Computed values

interstitial O atom in the vicinity of the a-Al₂O₃/a-InGa₃Zn₂O₈ interface, 0.9 Å into the amorphous InGa3Zn2O8 from interface 2, bonded to 1 Al + 1 Ga + 1 O at charge +2, bonded to 1 Ga + 1 In + 1 Zn at charge -2 by TASK (remark: one site in one model; a metastable level in HSE06; the glass itself may hold the carrier; includes a wider rearrangement of the stack; the defect moves or rebonds away from this site; not converged with the cell's size; its depth differs with its charge; the same calculation in HSE06 missed its lab check) -> transition level above valence band of amorphous InGa3Zn2O8 (0/-1) 0.44 eV, transition level above valence band of amorphous InGa3Zn2O8 (-1/-2) 0.46 eV